At the r2SCAN meta-GGA level, Ga4PdNi3Y2 [P-4m2] shows an interband imaginary permittivity ε″ at 3 eV of 8.9 and an interband imaginary permittivity ε″ at 5 eV of 6.8.